α-cristobalite SiO2(101) with 4.9 single silanols per nm², reaction O-AlEt(OH)* + H2O → O-Al(OH)2* + C2H6 (co-reactant's ligand exchange; following O-H* + AlEt3 → O-AlEt2* + C2H6 and then O-AlEt2* + H2O → O-AlEt(OH)* + C2H6; the grafted Al is bonded to one O and one OH of the surface), 1.63 nm² cell / r2SCAN+rVV10 / vacuum-referenced highest occupied level of the reacted slab once any volatile product has desorbed: -7.74 eV / slab ε_LUMO referenced to the vacuum level (after the step, any evolved gas removed): -1.39 eV / Δμ_z per cell (z outward, surface after the step minus surface before, any gaseous product removed): 0.19 e Å
F/NH-terminated a-Si3N4 (4.3 F/nm², 4.3 NH/nm²), etch step (*N)SiF3 + ClF3(g) → *N(ClF2) + SiF4(g) (ClF3 breaking the last Si-N back bond; once the site has reacted with 2 HF), initial d(Si-F) = 1.57, 1.58, 1.58 Å and d(Si-N) = 1.67 Å at the reacting Si, 1.67 Å bond broken, cell area 1.16 nm² / r2SCAN+rVV10 (remark: one patch of a glass that a learned potential made; one site of one small amorphous model; the surface is metastable, as it has a lower form) / energy of the highest occupied state of the initial slab, referenced to vacuum: -6.19 eV / vacuum-aligned LUMO level of the starting slab: -1.97 eV